Simulation summary

When a slab model of the orthorhombic Pca21 HfO2 (100) surface (free-standing, 6 cation layers) (Sm-doped in the outermost cation plane, 2 Hf replaced and 1 O removed per 1×2 cell of 51 Å², no adsorbates, polar axis c) is calculated with LDA on r2SCAN+rVV10 geometries (remark: not checked against measurements; the doped film is only metastable), the energy of solution of Sm from cubic bixbyite Sm2O3, releasing monoclinic HfO2 is -0.263 eV per Sm and the vacuum-level offset of the doped film minus that of the undoped film (dopant-side face relative to the opposite face) is -1.38 eV.